1. amorphous SiO<sub>2</sub> surface bearing 4.1 OH groups per nm², reaction Ru(acac)2(CO)2 → Ru(acac)2(CO)* + CO (Ru(acac)2(CO)2 = bis(acetylacetonato)dicarbonylruthenium) at a full inhibitor layer of acetic acid (bound by AcOH + OH* → C2H3O2* + H2O; 3.4 per nm²), 1.45 nm² supercell, gas pressure 10 Pa: transition-state theory on r2SCAN+rVV10 (remark: not checked against measurements; an unconfirmed saddle; crowded by its periodic images; one patch of a glass that a learned potential made; the separated products may be too high; the slab has a lower form; with estimated vibrations) log10 of the net turnover frequency in s⁻¹ at 150 °C, neglecting competing reactions -18.6, log10 of the net turnover frequency in s⁻¹ at 250 °C, neglecting competing reactions -15.8, log10 of the net turnover frequency in s⁻¹ at 350 °C, neglecting competing reactions -13.8
2. amorphous Al<sub>2</sub>O<sub>3</sub> surface bearing 7.2 OH groups per nm², reaction O-H* + MoO2Cl2 → O-MoO2Cl* + HCl at a full inhibitor layer of butylphosphonic acid (bound by BuPO3H2 + OH* → PC4H10O3* + H2O; 5.4 per nm²), 1.11 nm² supercell, gas pressure 10 Pa: transition-state theory on r2SCAN+rVV10 (remark: not checked against measurements; from a constrained structure, not a true saddle; one patch of a glass that a learned potential made; the final products' energy is unknown; the reference layer relaxed to a lower form; the slab has a lower form; with estimated vibrations) log10 of the net turnover frequency in s⁻¹ at 250 °C, neglecting competing reactions -50.1, log10 of the net turnover frequency in s⁻¹ at 400 °C, neglecting competing reactions -39.0, log10 of the net turnover frequency in s⁻¹ at 550 °C, neglecting competing reactions -31.9
3. a-Si<sub>3</sub>N<sub>4</sub> with an areal density of 4.3 per nm² for NH<sub>2</sub> and 4.3 per nm² for NH, reaction N-H* + Hf(OiPr)4 → N-Hf(OiPr)3* + iPrOH (Hf(OiPr)4 = tetraisopropoxohafnium) at a full inhibitor layer of acetylacetone (enol) (bound by Hacac + NH2* → C5H7O2* + NH3; 3.4 per nm²), 1.16 nm² supercell, gas pressure 10 Pa: transition-state theory on optB88-vdW//r2SCAN+rVV10 (remark: not checked against measurements; crowded by its periodic images; from a constrained structure, not a true saddle; its edge-sharing tetrahedra may be unusually reactive; one patch of a glass that a learned potential made; the final products' energy is unknown; the slab has a lower form; with estimated vibrations) log10 of the net turnover frequency in s⁻¹ at 150 °C, neglecting competing reactions -54.0, log10 of the net turnover frequency in s⁻¹ at 250 °C, neglecting competing reactions -44.4, log10 of the net turnover frequency in s⁻¹ at 350 °C, neglecting competing reactions -38.3
4. bare ruthenium(0001), reaction RuCp2 → C10H9Ru* + H* (by C-H scission; RuCp2 = bis(cyclopentadienyl)ruthenium) at a full inhibitor layer of acetic acid (bound by AcOH → C2H3O2* + ½ H2; 7.6 per nm²), 1.57 nm² supercell, gas pressure 10 Pa: transition-state theory on optB88-vdW//r2SCAN+rVV10 (remark: not checked against measurements; from a constrained structure, not a true saddle; the final products' energy is unknown; the inhibitors move aside, over an unknown barrier; with estimated vibrations) log10 of the net turnover frequency in s⁻¹ at 150 °C, neglecting competing reactions -72.1, log10 of the net turnover frequency in s⁻¹ at 250 °C, neglecting competing reactions -58.4, log10 of the net turnover frequency in s⁻¹ at 350 °C, neglecting competing reactions -49.0